First-principles data

formula; space group; method; total magnon bandwidth W_mag [meV]
Y3ScSb2; Ibam; r²SCAN; 142